Computed values

## CuP₁₅ (copper phosphide) (space group #4)
HSEsol results
net moment: 0.00 μB/atom

## Cu₂NiGe (copper nickel germanide) (space group #123)
r2SCAN meta-GGA results
net moment: 0.00 μB/atom

## CuMnVO₄ (copper manganese vanadium oxide) (space group #2)
r2SCAN+U results
net moment: 0.00 μB/atom

## Ca₃Sn₂As₂Se₂ (space group #166)
r2SCAN+rVV10 results
net moment: 0.00 μB/atom

## Sc₂Zr₁₀Ga₄C₇I (space group #166)
r2SCAN meta-GGA results
net moment: 0.00 μB/atom

## Ca₂ZnTiO₅ (calcium zinc titanium oxide) (space group #46)
r2SCAN meta-GGA results
net moment: 0.00 μB/atom

## Ba₃Ir₂O₉ (barium iridium oxide) (space group #194)
r2SCAN meta-GGA results
net moment: 0.00 μB/atom

## Rb2MgSnSe2S2 (space group P-421m)
r2SCAN+rVV10 results
net moment: 0.00 μB/atom

## Ag₅Ga₄Te₉ (silver gallium telluride) (space group #5)
r2SCAN meta-GGA results
net moment: 0.00 μB/atom

## CaNiGa₃ intermetallic (space group #107)
r2SCAN meta-GGA results
net moment: 0.00 μB/atom

## Zr₃HgPbB₄Bi (space group #156)
r2SCAN meta-GGA results
net moment: 0.00 μB/atom

## CuHgBe₅AlTe₈ (space group #111)
r2SCAN meta-GGA results
net moment: 0.00 μB/atom